First-principles data

Q: What does DFT-PBEsol give for the (001) facet of MgSc<sub>3</sub>Zn in Cmcm (slab thickness = 9.4 Å)?
A: The specific surface energy is 1.2 J/m2.

Task: estimate the EAM (force field) result for Al<sub>3</sub>Cu<sub>2</sub>Ni<sub>3</sub> in P-1.
Answer: volume 13 A^3/atom

Q: What does OFR2 give for Ga<sub>6</sub>LaNi<sub>2</sub>Pt<sub>2</sub> in Amm2?
A: The volume is 16 A^3/atom.

Task: estimate the DFT (LDA) result for CaCu<sub>2</sub>Mg<sub>5</sub> in Immm.
Answer: density of states within about 0.2 eV of the Fermi energy 0.486 states/eV per atom

Q: What does DFT-PBEsol give for Mn substituting for Si in Si2N2O in Cmc21 (1 in 16)?
A: The energy of substitution is 4.5 eV.

Task: estimate the DFT (r2SCAN) result for the (010) facet of Mo<sub>3</sub>Ta<sub>5</sub> in C2/m (slab thickness = 6.4 Å).
Answer: mean distance to the closest neighbouring atom 2.595 Å, distance between the top and bottom atomic planes of the slab 4.698 Å and minimum interatomic distance 2.444 Å

Task: estimate the DFT-PBEsol result for ruthenium at the magnesium position (Ru<sub>Mg</sub>) in akimotoite (magnesium metasilicate) in R-3 (site fraction 1/14).
Answer: energy of substitution 6.2 eV

Task: estimate the DFT (r2SCAN) result for In substituting for Ga in GaAl3N2P2 in P3m1 (1 in 4).
Answer: lattice parameter a 3.526 Å, cell parameter along the c axis 11.60 Å, mean distance between the dopant and its 4 nearest neighbours 2.211 Å and ΔV<sub>atom</sub>/V<sub>atom</sub> 1.808 %

Q: What does hybrid DFT (HSE06) give for the (10-10) facet of LaRh<sub>2</sub> in P6<sub>3</sub>/mmc (slab thickness = 13.9 Å)?
A: The density of states within about 0.2 eV of the Fermi energy is 0.562 states/eV per atom.

Q: What does hybrid DFT (HSE06) give for silicon at the tin position (Si<sub>Sn</sub>) in ilmenite cadmium metastannate (site fraction 1/8) (remark: doubtful: it includes the strain energy of another functional's geometry)?
A: The energy of substitution is -2.6 eV.

Task: estimate the DFT (r2SCAN) result for mercury at the gallium position (Hg<sub>Ga</sub>) (site 2 of 2) in CaGa<sub>4</sub>O<sub>7</sub> in C2/c (site fraction 1/8).
Answer: M<sub>tot</sub> per cell 1 Bohr magnetons and maximum site-projected spin moment 0.509 Bohr magnetons

Task: estimate the DFT-PBEsol result for IrRh<sub>4</sub>V in Cmmm.
Answer: density of states within about 0.4 eV of the Fermi energy 0.834 states/eV per atom, Hill-averaged shear modulus G<sub>H</sub> 176.6 GPa, modulus of elasticity (Hill average) 442.9 GPa, ν<sub>VRH</sub> 0.254, polycrystalline longitudinal elastic wave velocity v<sub>l</sub> 6.297 km/s and S-wave velocity of the polycrystalline material 3.617 km/s

Task: estimate the HSE12s result for Zr10Si7 in P-31m.
Answer: density of states within about 0.4 eV of the Fermi energy 0.474 states/eV per atom

Q: What does AM05 give for the (100) facet of Au<sub>2</sub>Zn<sub>3</sub> in Fdd2 (slab thickness = 6.9 Å)?
A: The density of states within about 0.2 eV of the Fermi energy is 0.246 states/eV per atom.

Q: What does rVV10 give for MoNbS<sub>2</sub>Se<sub>2</sub> in Pmm2?
A: The density of states within about 0.4 eV of the Fermi energy is 0.577 states/eV per atom.

Task: estimate the hybrid DFT (HSE06) result for the (101) facet of VW in P4/nmm (slab thickness = 8.2 Å).
Answer: calculated energy band gap 0.0 eV

Q: What does HSE06+D3(BJ) give for Ga<sub>3</sub>InTe<sub>4</sub> in P6<sub>3</sub>mc?
A: The calculated largest E<sub>g</sub> near the Fermi energy is 0.940 eV and the calculated E<sub>gap</sub> (HOMO-LUMO) is 0.940 eV.

Task: estimate the DFT-PBEsol result for the (001) facet of Ag<sub>5</sub>Pd<sub>2</sub> in C2/c (slab thickness = 11.0 Å).
Answer: specific surface energy 1.5 J/m2

Task: estimate the hybrid DFT (HSE06) result for Sc4IrNiCu2 in R-3m.
Answer: density of states within about 0.4 eV of the Fermi energy 0.516 states/eV per atom

Task: estimate the DFT (r2SCAN) result for HfNbCSn in P-3m1.
Answer: E<sub>f</sub> -0.7 eV/atom

Q: What does DFT-PBEsol give for carbon at the oxygen position (C<sub>O</sub>) (site 4 of 5) in triclinic CaGe<sub>2</sub>O<sub>5</sub> (doped with 10% carbon) (remark: doubtful: two programs disagree under PBEsol)?
A: The maximum site-projected spin moment is 1.004 Bohr magnetons.

Task: estimate the DFT-PBEsol result for the (010) facet of GePtYb in Pnma (slab thickness = 6.5 Å).
Answer: E<sub>vac</sub> − E<sub>F</sub> 4.0 eV

Task: estimate the DFT (r2SCAN) result for silicon at the selenium position (Si<sub>Se</sub>) (site 1 of 2) in 4Hb-tantalum(IV) selenide (site fraction 1/24).
Answer: density of states within about 0.4 eV of the Fermi energy 0.507 states/eV per atom

Task: estimate the evGW0@PBEsol result for AlAsGaSb in Cm.
Answer: calculated energy band gap 0.9 eV